Computed values

- near-interface P_C defect in SiO<sub>2</sub>/4H-SiC(11-20), 2.1 Å into the 4H-SiC from interface 1: r²SCAN (remark: one site in one model; the same calculation in HSE06 missed its lab check) transition level above valence band of 4H-SiC (+1/0) 0.86 eV, transition level above valence band of 4H-SiC (0/-1) 1.94 eV